Calculated properties

r2SCAN run on In1 Sc1 Zn1 (space group P6_3mc), neutral scandium vacancy, 36-atom simulation cell finished: electronic density of states near the Fermi level (within about 0.4 eV) = 0.416 states/eV per atom
PBEsol run on B2 Ga3 N1 P4 (space group R3m) finished: formation energy = -0.19 eV atom⁻¹
HISS run on HgZn2Se2Te (space group P3m1), (11-20) surface, 6.3 Å film finished: ionization potential (IP) = 6.24 eV
r2SCAN run on As5 In6 P1 (space group R3), neutral arsenic-on-phosphorus antisite, 48-atom supercell, referenced to the pure elements finished: defect formation enthalpy ΔHf = -0.04 eV
r²SCAN+D3(BJ) run on Br2 Pt1 Se2 (space group C2/m), free-standing 2D crystal, 2-layer finished: EA = 5.34 eV
PBEsol run on rutile stannic oxide, germanium-for-oxygen substitution, 25% Ge-doped finished: optical reflectance for 589 nm light = 36.54 %, extinction coefficient at 589 nm = 1.819, refractive index at 193 nm = 1.747, extinction coefficient at 193 nm = 1.260
OFR2 run on Cd4Zn2S5Te (space group P3m1), neutral Cd-on-Zn antisite (next to 4 S), 36-atom cell, from the pure elements (remark: doubtful: it includes the strain energy of another functional's geometry) finished: defect formation enthalpy ΔHf = -0.07 eV
r2SCAN run on Fe2CoPt2Ni3 (space group P4mm) finished: electronic density of states near the Fermi level (within about 0.4 eV) = 0.643 states/eV per atom, electron spin polarization in an energy window around EF = -51.97 %, max. atomic spin moment ms = 3.229 μB
r2SCAN run on Pt12 Ta1 Y3 (space group P4/mmm), neutral platinum-on-yttrium antisite (site 2 of 2), 32-atom simulation cell finished: electronic density of states near the Fermi level (within about 0.4 eV) = 0.604 states/eV per atom
r2SCAN run on TiPdCuIn (space group F-43m), neutral Ti-on-Pd antisite, 32-atom cell, from the pure elements finished: defect formation enthalpy ΔHf = 1.96 eV
HSE06 run on BaSr2AlO4F (space group I4/mcm), In substituting for Sr, 1 in 8 finished: substitution energy = 5.21 eV
HSE12s run on Ca1 Ir2 Sc1 Ta1(100) slab (space group I-4m2), 4.3 Å thin film finished: theoretical bandgap energy = 0.00 eV
r²SCAN+rVV10 run on La2NiAu2 (space group C2/m), (010) surface, 6.0 Å film finished: WF = 3.31 eV
r²SCAN+rVV10 run on Fe2 Ni7 (space group P-31m), neutral nickel vacancy (next to 6 Fe and 6 Ni), Ni-rich case, periodic cell with 27 atoms (remark: doubtful: it includes the strain energy of another functional's geometry) finished: defect formation enthalpy ΔHf = 1.91 eV
r2SCAN run on MgZnGa (space group C2/m) finished: volume per atom = 17.5 A^3/atom
r2SCAN run on Ag5 Al1 Au2 (space group Pbam), neutral gold vacancy, 32-atom simulation cell finished: electronic density of states near the Fermi level (within about 0.4 eV) = 0.274 states/eV per atom